Simulation summary

amorphous SiOₓ (x = 1.75) containing one interstitial Cu atom, charge -1, Fermi level at mid-gap, mean over cells' lowest sites by HSE06 on r²SCAN geometries (remark: not checked against measurements; the glass is a bond-switching model) -> solution energy relative to a free copper atom 0.84 eV
W(110)/a-Al2O3/W(110) MIM stack with an additional O areal density of 6.2 nm⁻² by LAK (remark: one small model of the interface) -> net electron gain of the electrode per interface area, Bader partitioning -7.80 per nm²
amorphous mixed oxide of indium, gallium and zinc in the atomic proportions 2:2:1, O atom (bonded to 2 Ga and 1 Zn; 2.99 Å from the defect) at interstitial H (charge -1; as a hydroxyl; nearest metals Ga at 2.6 Å, In at 2.6 Å, Ga at 2.6 Å, In at 2.7 Å and Ga at 3.1 Å) by HSE06 on r²SCAN geometries (remark: such values missed their lab check; a learned potential made the glass; it may ionize in a larger cell; metals trap two of the electrons, and in HSE06 such forms are almost never as stable as charge +1) -> ¹⁷O quadrupolar coupling constant C_Q 6.12 MHz
O-precovered Ru(0001) (0.25 ML, hcp sites, 2×2), surface Ru atom (bonded to 9 Ru, and to O of the adsorbate; 1.2 Å below the adsorbate-free surface's top heavy atom) beside intact adsorbed HCOOH, coverage 0.99 per nm² by r²SCAN ΔSCF on r²SCAN+rVV10 geometries -> EB(Ru 3d5/2) (EF = 0, calibrated to one experimental line) 279.73 eV, Ru 3d5/2 binding energy shift relative to the substrate peak -0.26 eV, Ru 3d5/2 BE shift from the substrate line (initial-state part only) -0.22 eV, Ru 3d5/2 XPS shift due to final-state effects, measured from the substrate's own peak -0.04 eV
gaseous RhH, name: rhodium monohydride by PBE0-D3(BJ)//ωB97X-D3(BJ) (remark: not checked against measurements) -> vertical ionisation energy (VIE) 8.56 eV, AIE 8.54 eV, vertical electron affinity (VEA) 0.79 eV, adiabatic electron affinity (AEA) 0.80 eV, anion vertical electron detachment energy (VEDE) 0.79 eV
gas-phase ion-pair formation e⁻ + GeMe3Br → GeMe2Br⁺ + CH3⁻ + e⁻ by r²SCAN-D4//ωB97X-D3(BJ) (remark: not checked against measurements) -> thermodynamic threshold (T = 0 K) 10.17 eV
gas-phase reaction GaH2Br → GaHBr + H by a collision-limit estimate on PBE0-D3(BJ) (remark: not checked against measurements) -> upper bound on log10(k∞/s⁻¹) at 200 °C -17.4, upper bound on log10(k∞/s⁻¹) at 300 °C -11.4, upper bound on log10(k∞/s⁻¹) at 400 °C -7.2
amorphous mixed oxide of indium, gallium and zinc in the atomic proportions 2:1:1, Ga atom (bonded to 4 O; 3.94 Å from the defect) at interstitial H (charge -1; as H on metal; nearest metals Zn at 1.6 Å, Zn at 1.7 Å, In at 2.6 Å, Ga at 2.9 Å and Zn at 3.2 Å) by r2SCAN (remark: not checked against measurements; a learned potential made the glass; usually not the lowest form at this charge; includes a lasting rearrangement of the glass; without the cell's charged background, about 0.2 eV higher per unit of positive charge; with the core hole its sign may differ) -> Ga 1s binding energy shift in the initial-state approximation, relative to the Ga mean in the pristine film 0.13 eV, ΔEB(Ga 1s, initial state) with respect to the same site in the defect-free cell 0.00 eV
polar o-phase (Pca21) Hf0.5Zr0.5O2 (110) film with 8 layers of metal ions and vacuum on both sides, polar axis c, Hf and Zr in alternate planes, with 1 H2O taken up on each face per 37 Å² cell by LDA on r²SCAN+rVV10 geometries (remark: not checked against measurements; sensitive to the arrangement of H) -> magnitude of the vacuum-level step across the film 0.00 eV
LaGa2 (P6/mmm), r2SCAN structure by r²SCAN + spin-orbit coupling + Boltzmann transport with a constant mean free path (remark: not checked against measurements; the lattice has imaginary phonons at 295 K in one or more functionals) -> transverse orbital magnetoresistance ratio averaged over three axes for field times mean free path of 100 T nm 0.65 %, transverse orbital magnetoresistance ratio averaged over three axes for field times mean free path of 1000 T nm 25 %, longitudinal orbital MR ratio [ρ(B) − ρ(0)]/ρ(0) at Bℓ = 100 T nm, three-axis mean 0.22 %, longitudinal orbital MR ratio [ρ(B) − ρ(0)]/ρ(0) at Bℓ = 1000 T nm, three-axis mean 12 %
free pair of neutral manganese and mercury atoms, lowest electronic state found, spin-unrestricted by scalar-relativistic r²SCAN -> 2M_S at R = 0.3 Å 1, 2M_S at R = 0.35 Å 1, 2M_S at R = 0.4 Å 1, 2M_S at R = 0.45 Å 1, 2M_S at R = 0.5 Å 1, 2M_S at R = 0.6 Å 3
amorphous InGaO_x (In/Ga = 3/1), Ga atom (bonded to 4 O; to 5 O without the defect; 2.50 Å from the defect) at an O vacancy holding one H (charge -1; as H on metal; the missing O was bonded to 2 In and 2 Ga; nearest metals Ga at 2.0 Å, In at 2.2 Å, In at 2.4 Å, Ga at 2.5 Å and Ga at 3.3 Å) by HSE06 on r²SCAN geometries (remark: such values missed their lab check; a learned potential made the glass; it may ionize in a larger cell; metals trap two of the electrons, and in HSE06 such forms are almost never as stable as charge +1; includes a lasting rearrangement of the glass) -> nuclear quadrupole coupling constant C_Q of ⁷¹Ga -12.7 MHz